First-principles data

Formula & Space group & Case & Method & Remark & Result \\
\hline
tantalum nitride (TaN) & P$\bar{6}$2m & cleavage on the (0001) plane, ε phase, cleaved through an atomic plane whose atoms are split between the two halves, N-terminated on one side and Ta+N-terminated on the other & r2SCAN+rVV10 on r2SCAN geometries & not checked against measurements; r2SCAN probably overstates the clean faces' magnetism; this cut was chosen for its relaxed work, and a flat one may break fewer bonds & rigid work of separation (both faces together, unrelaxed) 9.00 J/m²; peak traction (in rigid separation, estimated at r2SCAN's peak opening) 66.5 GPa \\
disilicon dinitride oxide (Si$_2$N$_2$O) & Cmc2$_1$ & cleavage on the (100) plane, sinoite structure (c < b < a), cut through one atomic plane, its atoms split between the two halves, symmetric O termination & PBEsol on rescaled r2SCAN geometries & not checked against measurements; may be of another magnetic state; this cut was chosen for its relaxed work, and a flat one may break fewer bonds & rigid work of separation (both faces together, unrelaxed) 6.30 J/m²; peak traction (in rigid separation, estimated at r2SCAN's peak opening) 51.5 GPa \\
zinc telluride (ZnTe) & F$\bar{4}$3m & cleavage on the (100) plane, fracture surfaces ending in Zn and Te layers respectively, originally 1.53 Å apart & DFT (r2SCAN) & not checked against measurements; may depend on the slab's thickness & rigid work of separation (both faces together, unrelaxed) 2.75 J/m²; rigid work of separation per broken bond 1.60 eV \\